First-principles data

HISS gives a (100) slab of Hf2Ti2BiSb (I4mm) (t_film = 7.9 Å) a work function of 4.02 eV.
GGA-PBEsol gives a (110) film of ScIrGa2 (roughly 8 angstroms thick, using the ordered phase's crystallographic axes, outermost scandium atoms replaced by hafnium) a work function of 3.83 eV.
GGA-PBEsol predicts that the (001) surface of MgZnGa (C2/m) (14.8 Å film) has a work function of 3.83 eV.
GGA-PBEsol predicts that a (11-20) film of CaNbB4 (≈8 Å thick, Ca → Ba substitution at the outermost Ca sites) has a work function of 2.58 eV.
WC gives a (11-20) slab of W2MoCrN4 (P-6m2) (t_film = 5.6 Å) a work function of 4.13 eV.
GGA-PBEsol gives a (010) slab of ScCoP (Pnma) (t_film = 9.3 Å) a work function of 4.01 eV.
GGA-PBEsol gives a (10-11) film of V7Co6 (about 8 Å thick, with Fe for the outermost Co) (remark: doubtful: the cells may differ in a second way, such as a distortion that only some of them made, so their differences needn't come from the stated change) a work function of 4.39 eV.
r2SCAN+D3(BJ)-ATM predicts that a (10-10) slab of Hf3RhPd2Al3 (P-62m) (t_film = 18.6 Å) has a work function of 3.98 eV.
mBEEF gives the (110) surface of La5Se4S (I4/mmm) (9.0 Å film) a work function of 2.28 eV.
BEEF-vdW gives a sheet of SnGeTe3 (P-31m) (3L) a work function of 5.18 eV.
HSE gives a (100) film of Ir3Ni (≈8 Å thick, Ir → Be substitution at the outermost Ir sites) a work function of 3.80 eV.
GGA-PBEsol gives the (0001) surface of NiAl6 (R-3) (11.2 Å film) a work function of 4.05 eV.